We ran r2SCAN+D3(BJ) on orthorhombic In3Na5O4 (Pmm2) (-1% uniaxial strain along [010]) and found that its DOS within ~0.4 eV of EF is 0.113 states/eV per atom.
We ran LDA on orthorhombic Cu6STe5 (Pmm2) (+1.5% biaxial strain in the (001) plane, other dimensions held) and found that its DOS within ~0.4 eV of EF is 0.506 states/eV per atom.
We ran PW91 on rhombohedral Li8VO6 (R-3) (remark: doubtful: the average over energy may be far from the value at the Fermi level itself, and can even change the other way) and found that its DOS within ~0.4 eV of EF is 0.241 states/eV per atom.
We ran LDA on orthorhombic Fe5Co6Pt (Pmmm) (+1.8% shear strain between [100] and [001]) and found that its DOS within ~0.4 eV of EF is 1.053 states/eV per atom, its spin polarization ratio near the Fermi energy is -36.67 %, its maximum atom-resolved spin moment is 2.587 μB, its energy difference ΔE with respect to the unstrained lattice is 1.546 meV/atom and its shear stress τ is 2.528 GPa.
We ran PBE on Si8C7Ge (Pm) (+2.25% uniaxial strain along [001], other dimensions held) and found that its DOS within ~0.4 eV of EF is 0.087 states/eV per atom, its energy difference ΔE with respect to the unstrained lattice is 6.309 meV/atom and its uniaxial normal stress (compression negative) is 7.689 GPa.
When tetragonal NaMnVF6 (P4_2nm) (+1% biaxial strain in the (001) plane) is calculated with LAK (remark: doubtful: the run may have ended in a false, metastable or unconverged electronic or spin state), the DOS within ~0.4 eV of EF is 0.345 states/eV per atom and the spin polarization ratio near the Fermi energy is 100 %.
We ran PBEsol on Pb3SnRu2O9 (P4/mmm) (+4.5% biaxial strain in the (001) plane, other dimensions held) and found that its DOS within ~0.4 eV of EF is 0.397 states/eV per atom, its spin polarization ratio near the Fermi energy is -2.94 %, its maximum atom-resolved spin moment is 1.041 μB, its energy difference ΔE with respect to the unstrained lattice is 58.48 meV/atom and its average in-plane normal stress (+ tensile, − compressive) is 14.58 GPa.
When orthorhombic HfZr2TaO8 (C222) is calculated with PBEsol (remark: doubtful), the DOS within ~0.4 eV of EF is 0.297 states/eV per atom.
When orthorhombic Na9Pb4 (Cmcm) is calculated with r2SCAN+rVV10, the DOS within ~0.4 eV of EF is 0.269 states/eV per atom.
We ran PBEsol on orthorhombic TaIrSi (Pnma) and found that its DOS within ~0.4 eV of EF is 0.314 states/eV per atom.
We ran PBE on spinel nickel indium sulfide and found that its DOS within ~0.4 eV of EF is 0.621 states/eV per atom, its spin polarization ratio near the Fermi energy is -34.89 % and its maximum atom-resolved spin moment is 0.909 μB.
When Hf8C5 (R-3m) is calculated with PBEsol, the DOS within ~0.4 eV of EF is 0.395 states/eV per atom.
When cubic antiperovskite Mn3ZnC (spins ferromagnetic) is calculated with PW91, the DOS within ~0.4 eV of EF is 0.774 states/eV per atom, the spin polarization ratio near the Fermi energy is -34.51 % and the maximum atom-resolved spin moment is 2.319 μB. In the lab, Mn3ZnC (cubic, Pm-3m) shows an ordered moment of 1.6 μB (for Mn, ferromagnetic cubic phase, between 233 K and 380 K).
When hexagonal Hf4AlN3 (P6_3/mmc) (on the lattice of Ti4AlN3) is calculated with PW91, the DOS within ~0.4 eV of EF is 0.196 states/eV per atom.
When monoclinic NbVW2 (P2/m) (P2/m order with 50% unlike pairs) is calculated with PBE, the DOS within ~0.4 eV of EF is 0.786 states/eV per atom.
We ran PBEsol on LiLaVAs2 (Pmmm) (spins alternating (100) planes) and found that its DOS within ~0.4 eV of EF is 0.720 states/eV per atom, its maximum atom-resolved spin moment is 1.852 μB and its energy difference E − EFM (reference initialized as FM) is 73.13 meV per V atom.
We ran r2SCAN+SOC on orthorhombic PtPd2 (Cmmm) (remark: doubtful) and found that its DOS within ~0.4 eV of EF is 1.440 states/eV per atom.
We ran LDA on trigonal NbSnSSe3 (P3m1) and found that its DOS within ~0.4 eV of EF is 0.555 states/eV per atom.
When hexagonal Ti3ReS8 (P-6m2) is calculated with WC (remark: doubtful), the DOS within ~0.4 eV of EF is 0.421 states/eV per atom.
We ran LDA on Ti3C2Si (P63/mmc) (+0.8% biaxial strain in the (0001) plane) and found that its DOS within ~0.4 eV of EF is 0.295 states/eV per atom, its energy difference ΔE with respect to the unstrained lattice is 1.948 meV/atom and its average in-plane normal stress (+ tensile, − compressive) is 3.449 GPa.
When CoVSi4 (R-3m) is calculated with PBEsol, the DOS within ~0.4 eV of EF is 0.462 states/eV per atom.
When orthorhombic Co3NiSi8 (Cmmm) (-2% uniaxial strain along [010]) is calculated with LDA, the DOS within ~0.4 eV of EF is 0.261 states/eV per atom.
When monoclinic Fe9CoPtPd (Pm) is calculated with LDA, the DOS within ~0.4 eV of EF is 0.890 states/eV per atom, the spin polarization ratio near the Fermi energy is -40.59 % and the maximum atom-resolved spin moment is 2.716 μB.
We ran rev-vdW-DF2 on trigonal Ga2NP (P3m1) and found that its DOS within ~0.4 eV of EF is 0.196 states/eV per atom.